Crystal  Space group  Theory  Result  measured
Ti$_{3}$TaN$_{4}$  #221  r2SCAN  density 8.06 g/cm³; energy above competing phases 64 meV/atom; cohesive energy 6.86 eV/atom; states at Fermi level 0.42 per eV per atom  -
ZnSi$_{2}$PN$_{5}$  #36  r2SCAN  density 3.93 g/cm³; energy above competing phases 113 meV/atom; cohesive energy 5.06 eV/atom  -
ScZrTe$_{3}$  #44  r2SCAN  density 5.87 g/cm³; energy above competing phases 79 meV/atom; cohesive energy 4.49 eV/atom; states at Fermi level 0.46 per eV per atom  -
DyFeB$_{4}$  #123  r2SCAN  density 7.18 g/cm³; energy above competing phases 125 meV/atom; states at Fermi level 0.27 per eV per atom  -
NaAl$_{4}$W$_{3}$Re$_{4}$O$_{27}$  #7  r2SCAN  density 6.11 g/cm³; energy above competing phases 46 meV/atom; cohesive energy 6.06 eV/atom; states at Fermi level 0.10 per eV per atom  -
Si$_{5}$As$_{6}$H$_{2}$  #217  r2SCAN  density 3.39 g/cm³; cohesive energy 3.54 eV/atom  -
NH$_{4}$AlGeO$_{4}$  #33  r2SCAN  density 2.67 g/cm³; energy above competing phases 1 meV/atom; cohesive energy 4.52 eV/atom  -
PdPt2Be6  C222  r2SCAN  density 9.76 g/cm³; energy above competing phases 34 meV/atom; cohesive energy 4.81 eV/atom; states at Fermi level 0.19 per eV per atom  -
SiSe  #36  r2SCAN+D4  density 3.61 g/cm³; energy above competing phases 48 meV/atom  -
Fe$_{2}$IrH$_{6}$  #14  r2SCAN  density 7.43 g/cm³; energy above competing phases 202 meV/atom; cohesive energy 3.24 eV/atom; states at Fermi level 0.04 per eV per atom  -
ScZr$_{2}$C$_{3}$  #12  r2SCAN  density 5.62 g/cm³; energy above competing phases 78 meV/atom; cohesive energy 7.16 eV/atom; states at Fermi level 0.35 per eV per atom  -
Al$_{4}$(P$_{2}$S$_{6}$)$_{3}$  #5  HSE06+D3  density 2.65 g/cm³; energy above competing phases -34 meV/atom  -
V$_{3}$BN  #63  r2SCAN  density 6.02 g/cm³; energy above competing phases 26 meV/atom; cohesive energy 6.00 eV/atom; states at Fermi level 0.48 per eV per atom  -
SrZn(CN$_{2}$)$_{2}$  #62  r2SCAN+rVV10  density 3.38 g/cm³; energy above competing phases 47 meV/atom; cohesive energy 5.33 eV/atom  -
Sr$_{2}$Ni$_{2}$Cu  #164  r2SCAN  density 4.61 g/cm³; energy above competing phases 8 meV/atom; cohesive energy 3.41 eV/atom; states at Fermi level 0.71 per eV per atom  -
K4LiMgTaNiAs4  I222  r2SCAN  density 4.11 g/cm³; energy above competing phases 49 meV/atom; cohesive energy 3.20 eV/atom  -
Bi$_{3}$Pt$_{3}$O$_{11}$  #201  r2SCAN  density 11.07 g/cm³; energy above competing phases -41 meV/atom; cohesive energy 4.24 eV/atom; states at Fermi level 0.35 per eV per atom  -
TiV$_{2}$O$_{6}$  #12  r2SCAN+U  density 3.90 g/cm³; energy above competing phases 8 meV/atom  -
YIn$_{2}$SbO$_{7}$  #74  r2SCAN  density 6.63 g/cm³; cohesive energy 5.09 eV/atom  -
Te$_{2}$SO$_{7}$  #31  r2SCAN+D4  density 4.61 g/cm³; energy above competing phases -47 meV/atom  density = 4.61 g/cm³ (calculated from X-ray cell)
LiAgCu2O4  C2/m  r2SCAN+U  density 6.01 g/cm³; energy above competing phases 41 meV/atom  -
Mg$_{2}$MnF$_{6}$  #162  r2SCAN+U  density 3.49 g/cm³; energy above competing phases 23 meV/atom  -
HfTiO4  I41/amd  r2SCAN  density 6.62 g/cm³; energy above competing phases 108 meV/atom; cohesive energy 7.19 eV/atom  HfTiO4 (Pbcn): density = 7.21 g/cm³
MnTe  #129  r2SCAN+rVV10  density 5.27 g/cm³; energy above competing phases -135 meV/atom; cohesive energy 3.55 eV/atom  MnTe (P63/mmc): cohesive energy = 585 kJ/mol (heats of formation); MnTe (hexagonal, P63/mmc): density = 6 g/cm³ (298 K)
Lu$_{4}$N$_{3}$  #217  PBEsol  density 11.65 g/cm³; energy above competing phases 2 meV/atom; states at Fermi level 0.26 per eV per atom  -
Cu$_{4}$MgNb$_{2}$Te$_{8}$  #5  r2SCAN  density 5.49 g/cm³; energy above competing phases 65 meV/atom; cohesive energy 3.62 eV/atom  -
ZnSnSe$_{3}$  #17  r2SCAN+rVV10  density 5.22 g/cm³; cohesive energy 3.21 eV/atom  -
Zn$_{3}$BeSe$_{4}$  #215  r2SCAN  density 5.09 g/cm³; energy above competing phases 17 meV/atom; cohesive energy 3.15 eV/atom  -
K$_{3}$BaHf$_{2}$W$_{2}$O$_{12}$  #115  r2SCAN+rVV10  density 7.45 g/cm³; energy above competing phases 2 meV/atom; cohesive energy 6.41 eV/atom; states at Fermi level 0.18 per eV per atom  -
LiHoS$_{2}$  #227  r2SCAN+rVV10  density 4.91 g/cm³; energy above competing phases -60 meV/atom  -
ReRuB$_{4}$  #187  r2SCAN  density 10.22 g/cm³; energy above competing phases -7 meV/atom; cohesive energy 6.83 eV/atom; states at Fermi level 0.18 per eV per atom  -
SrPb$_{2}$SeS$_{2}$  #71  r2SCAN+rVV10  density 6.47 g/cm³; energy above competing phases 28 meV/atom; cohesive energy 4.09 eV/atom  -